First-principles data

Task: estimate the a test of r²SCAN+rVV10's magnetic order (no splitting calculated) result for Cu1 Mn2 Te3 Tl1 (space group Cmme).
Answer: mean altermagnetic splitting in HSE06 0.000 eV

Q: What does r²SCAN+rVV10 give for Nb9Se (space group P21/m)?
A: The formation energy is -0.17 eV per atom.

Q: What does r²SCAN+rVV10 give for Al1 I7 Mo1 Rb1 (space group C2/m)?
A: The formation energy is -0.81 eV per atom.

Task: estimate the r²SCAN+rVV10 result for Cr1 I1 Se1 (space group Pmmn) (remark: the magnetic order is undecided).
Answer: net magnetic moment 1.00 μB per atom

Task: estimate the HSE result for Cs2 Pb1 Sn1 (space group C2/c).
Answer: theoretical band gap 1.20 eV

Task: estimate the r²SCAN result for NiSeO4 (nickel selenate) (space group Cmcm).
Answer: largest altermagnetic splitting 0.11 eV, mean altermagnetic splitting 0.015 eV and lead of the best altermagnetic order over the best other 3.4 meV per magnetic atom

Q: What does r²SCAN+rVV10 give for Ag1 Mn2 Te4 Tl1 (space group Imma)?
A: The largest atomic moment is 4.34 μB, the magnetisation is 0.45 T, the size of the spin polarisation at Fermi level is 79 % and the lead of parallel spins over the best other order is 36 meV per magnetic atom.

Q: What does r²SCAN give for Mg3 Ni2 Si1 (space group Fd-3m)?
A: The volume is 14.8 Å³ per atom.